At the r2SCAN level, strontium hexafluorozirconate (P4_2/m, No. 84) shows a density ρ of 4.40 g cm⁻³, a formation energy with respect to competing phases of 14 meV atom⁻¹ and a crystal binding energy relative to isolated atoms of 5.74 eV per atom.